Calculated properties

elementary step Mo(CO)₄* → Mo(CO)₃* + CO* over Mo/Si-terminated MoSi₂(110) (tetragonal phase) by r2SCAN+rVV10//rev-vdW-DF2 (remark: this method puts whole depositions too far uphill; a ligand is bound by another atom than usual) => reaction energy E_rxn, non-interacting separate adsorbates 0.01 eV
Si₀.₅Ge₀.₅(100)-(2×1):F (one F per dimer atom), etch step (*Ge)(*Si)(*SiF)GeF + H(g) → (*Ge)(*SiF)GeHF + *Si• (H• breaking the Ge-Si back bond, from the Ge side), at a site with one Ge that starts bonded to F at 1.75, Si at 2.40, Si at 2.47 and Ge at 2.44 Å, whose 2.40 Å bond breaks, 1.22 nm² cell by HSE06-D3(BJ)//r2SCAN+rVV10 (remark: not checked against measurements; one random arrangement of the alloy) => reaction energy from separated reactants to product -0.93 eV, ΔEr for the best of the sites examined (separated reactants to product) -1.02 eV
dissociation of adsorbed SiCl₃N(CH₃)₂ into adsorbed SiCl₂N(CH₃)₂ and Cl on the Si/Ti-terminated Ti₅Si₃(0001) surface by rev-vdW-DF2 (remark: not checked against measurements; the program warned about an electronic state) => reaction energy E_rxn, non-interacting separate adsorbates -4.01 eV
reaction SiOCH(CH3)2* → CH3CH(CH3)O* + Si* on Si/Ti-terminated C54-TiSi2(131) (axes a < b < c) by optB88-vdW//rev-vdW-DF2 (remark: not checked against measurements) => reaction energy E_rxn, non-interacting separate adsorbates -0.46 eV
fragmentation of surface-bound SiH₃CH₃ into CH₃ and SiH₃ adsorbates on Si-terminated NbSi₂(101̄2) after preadsorption of 5.2 × 10¹⁴ I atoms/cm², 1.53 nm² cell by optB88-vdW//rev-vdW-DF2 (remark: not checked against measurements; the surface itself rearranges; an adsorbed state may be short-lived; the layer rearranges into a higher form than its reference, and a lower one may exist) => reaction energy E_rxn, non-interacting separate adsorbates -0.58 eV
Ge(110), with one H on each top Ge atom, etch step (*Ge)(*GeH)GeI2 + HI(g) → (*Ge)GeI3 + *GeH2 (HI breaking the Ge-Ge chain bond; once the site has reacted with 1 HI), 1.36 nm² cell by r2SCAN+rVV10 (remark: not checked against measurements; other bonds change too) => reaction energy from separated reactants to product -1.49 eV
reaction Rh(cyclo[CCHCHCHCH])* → Rh* + cyclo[CCHCHCHCH]* on Si-terminated MnP-type RhSi(011) (axes b < a < c) precovered with 15.2 Si per nm², 1.58 nm² cell by RPBE//rev-vdW-DF2 (remark: this method puts whole depositions too far uphill; the surface itself rearranges; an adsorbed state may be short-lived) => reaction energy E_rxn, non-interacting separate adsorbates 0.31 eV
hydroxylated anatase TiO₂(001) (4.7 terminal OH nm⁻²), reaction O-H* + Ti(OtBu)4 → O-Ti(OtBu)3* + tBuOH (first ligand exchange), 1.28 nm² cell by r2SCAN+rVV10 (remark: not checked against measurements) => net reaction energy including product desorption, from separated reactants to separated products -1.21 eV
decomposition of adsorbed cyclo[C(CH₃)CH₂CH₂CH₂CH₂] into the adsorbates cyclo[C(CH₃)CH₂CH₂CH₂CH] and H on ScSi(010) terminated by Sc and Si (unit cell with c < a < b) by rev-vdW-DF2 (remark: not checked against measurements) => reaction energy E_rxn, non-interacting separate adsorbates 0.23 eV
cyclo[C(CCH₂)CHCHCHCH]* + * → cyclo[C(CCH₂)CCHCHCH]* + H* on CoSi₂(110) (Co/Si-terminated) by RPBE//rev-vdW-DF2 (remark: not checked against measurements) => reaction energy E_rxn, non-interacting separate adsorbates -0.20 eV
the reaction BH3* → BH2* + H* on Mo(110) precovered with 2.3 (Cp) per nm², 1.75 nm² cell by rev-vdW-DF2 (remark: not checked against measurements) => reaction energy E_rxn, non-interacting separate adsorbates -0.05 eV
adsorbate-free monoclinic HfO₂(1̄11), reaction TiCl3* → TiCl2* + Cl* (further dissociation; following TiCl4 → TiCl3* + Cl*; the grafted Ti is bonded to two O of the surface), 1.31 nm² cell by HSE06-D3(BJ)//r2SCAN+rVV10 (remark: not checked against measurements) => reaction energy, E(products) − E(reactants) -0.13 eV
the reaction HCOOH* → COOH* + H* on Ru(10-15) precovered with 1.8 (EtCp) per nm², 1.69 nm² cell by RPBE//rev-vdW-DF2 (remark: not checked against measurements; an adsorbed state may be short-lived) => reaction energy E_rxn, non-interacting separate adsorbates -0.73 eV
SiI₃CH₃_ad → CH₃_ad + SiI₃_ad on ZrSi₂(021) (Si-term., c < a < b) by RPBE//rev-vdW-DF2 (remark: not checked against measurements) => reaction energy E_rxn, non-interacting separate adsorbates -0.96 eV
step in which adsorbed CHCCHCCH and adsorbed O react to give adsorbed CHCCHCC and adsorbed OH on Ir(100) by r2SCAN+rVV10//rev-vdW-DF2 (remark: not checked against measurements) => reaction energy E_rxn, non-interacting separate adsorbates 0.15 eV
a-SiOCN (11 at.% H, Si₄₀O₄₀N₁₈C₁₀H₁₄ supercell), reaction Si-C + CH3OH → Si-OCH3 + H-C of one molecule with one Si-C bond, at one 1.98 Å bond picked for a low transition state and for a low product, with the attacked Si bonded to 2 O, 1 N and 1 C, and the leaving C to 2 H and 2 Si at angles of 97°, 109° and 140° to the bond by r2SCAN on r2SCAN+rVV10 geometries (remark: the same calculation in r2SCAN+rVV10 missed its lab check on reaction energies; the glass is a bond-switching model) => energy of reaction from the separated gas molecule and glass, negative when energetically favored -2.86 eV
the reaction Hf(NH)Cl2* → Hf(HCl)NCl* on Hf/N-terminated HfN(100) by rev-vdW-DF2 (remark: this method puts whole depositions too far uphill) => reaction energy E_rxn, non-interacting separate adsorbates 2.92 eV
H-elimination step cyclo[CCH₂CH₂CHCHCH₂CHCH]* → cyclo[CCH₂CH₂CHCCH₂CHCH]* + H* on an Rh(100) slab by r2SCAN+rVV10//rev-vdW-DF2 (remark: not checked against measurements) => reaction energy E_rxn, non-interacting separate adsorbates -0.29 eV
bare β-Si3N4(0001), reaction H2O → OH* + H* (dissociative adsorption), 1.50 nm² cell by HSE06-D3(BJ)//r2SCAN+rVV10 (remark: not checked against measurements) => reaction energy referenced to the separated reactants, for the most favorable site found -4.13 eV
reaction Al(CH3CH(CH2)CH3)2(dmap)* → Al(CH3CH(CH2)CH3)2* + dmap* on Al-terminated Ni2Al3(10-11), dmap: 1-dimethylamino-2-propoxide by optB88-vdW//rev-vdW-DF2 (remark: this method puts whole depositions too far uphill) => reaction energy E_rxn, non-interacting separate adsorbates -0.20 eV
SiH₃Cl* dissociating to SiH₃* + Cl* on Ni/Si-terminated NiSi(111) at 0.6 iPr-dad/nm², 1.54 nm² cell, iPr-dad: 1,4-diisopropyl-1,4-diazabutadiene by optB88-vdW//rev-vdW-DF2 (remark: not checked against measurements; an adsorbed state may be short-lived) => reaction energy E_rxn, non-interacting separate adsorbates -1.39 eV
the reaction Al(N(CH3)2)F2* → AlF2* + N(CH3)2* on Al-terminated NiAl(100) by optB88-vdW//rev-vdW-DF2 (remark: this method puts whole depositions too far uphill) => reaction energy E_rxn, non-interacting separate adsorbates 0.33 eV
amorphous Nb2O5, reaction Nb-O + H2S → Nb-SH + H-O of one molecule with one Nb-O bond, mean over 3 typical bonds by rev-vdW-DF2 on r2SCAN+rVV10 geometries (remark: the same calculation in r2SCAN+rVV10 missed its lab check on reaction energies; a learned potential made the glass; the search is unsure in glasses with a metal; many such bonds gave no path; at some sites the attacked bond doesn't fully break) => energy of reaction from the separated gas molecule and glass, negative when energetically favored 0.55 eV
hydrogenated amorphous silicon carbide (a-SiC:H, 42 at.% H, Si₄₀C₄₄H₆₀ cell), reaction Si-H + H2S → Si-SH + H2 of one molecule with one Si-H bond, at one 1.49 Å bond picked as typical, with the attacked Si bonded to 2 H and 2 C, and the leaving H to 1 Si by r2SCAN+rVV10 (remark: this method missed its lab check on reaction energies; the glass is a bond-switching model) => reaction energy ΔE (from the isolated molecule and bare glass, byproduct released as gas, negative if favorable) 0.23 eV
SnO₂ (amorphous), reaction Sn-O + CH3OH → Sn-OCH3 + H-O of one molecule with one Sn-O bond, at one 2.11 Å bond picked as typical, with the attacked Sn bonded to 6 O, and the leaving O to 3 Sn at angles of 104° and 104° to the bond by r2SCAN+rVV10 (remark: this method missed its lab check on reaction energies; a learned potential made the glass; other bonds change too; the search is unsure in glasses with a metal; the molecule falls apart with no barrier; includes a lasting rearrangement of the glass) => energy of reaction from the separated gas molecule and glass, negative when energetically favored 3.43 eV
the reaction ZrCl4* + AlI3* → AlClI3* + ZrCl3* on Al-terminated D023-ZrAl3(110) by r2SCAN+rVV10//rev-vdW-DF2 (remark: this method puts whole depositions too far uphill) => reaction energy E_rxn, non-interacting separate adsorbates 1.65 eV
(101)-oriented alpha-cristobalite SiO₂ with a silanol number of 4.9 OH/nm2 (all single silanols), reaction O-Pd(acac)* + HCOOH → O-Pd(O2CH)* + Hacac (co-reactant's ligand exchange; following O-H* + Pd(acac)2 → O-Pd(acac)* + Hacac; the grafted Pd is bonded to one O and one OH of the surface), 1.63 nm² cell by HSE06-D3(BJ)//r2SCAN+rVV10 with a ωB97M-V cluster correction (remark: not checked against measurements; other bonds change too) => reaction energy after byproduct desorption, relative to the separated reactants 1.07 eV, gaseous product desorption energy 0.59 eV
C₂H₅* dissociation to CH₃CH* + H* over Si-terminated HfSi(210) (lattice constants b < c < a) by rev-vdW-DF2 (remark: not checked against measurements) => reaction energy E_rxn, non-interacting separate adsorbates -0.37 eV
surface reaction Si₂H₆(ads) → SiH₃SiH₂(ads) + H(ads) on Co/Si-terminated CoSi(100) initially covered with 8.5 Cl adatoms per nm², 1.17 nm² cell by optB88-vdW//rev-vdW-DF2 (remark: not checked against measurements; the surface itself rearranges; it may split as it lands; the layer rearranges into a higher form than its reference, and a lower one may exist) => reaction energy E_rxn, non-interacting separate adsorbates 1.30 eV
bare (100) facet of CoO, ligand transfer O* + SO2Cl2 → O-SO2Cl* + Cl*, which hands Cl to a top Co atom (originally bonded to 5 O), 1.42 nm² cell by RPBE//r2SCAN+rVV10 (remark: not checked against measurements; includes a rearrangement of the surface) => reaction energy from the separated reactants to the product -1.09 eV
hydroxylated (0001) surface of wurtzite-type ZnO, bearing 5.6 bridging OH groups per square nanometre, reaction O-H* + O-Zn(OH)* → (O)2Zn* + H2O (condensation; following O-H* + ZnMe2 → O-ZnMe* + CH4 and then O-ZnMe* + H2O → O-Zn(OH)* + CH4; the grafted Zn is bonded to one O and one OH of the surface), 1.08 nm² cell by ωB97M-V//r2SCAN+rVV10 (remark: not checked against measurements; may be largely strain; the polar slab has an unscreened field) => reaction energy including product desorption 2.08 eV, reaction energy to the adsorbed products, before desorption 1.29 eV, product desorption energy 0.79 eV
bare InAs(110), etch step Cl2(g) → Cl (on 1 As) + Cl (on 1 In) (Cl2 breaking its Cl-Cl bond), 1.57 nm² cell by r2SCAN+rVV10 (remark: not checked against measurements) => reaction energy from separated reactants to product -2.87 eV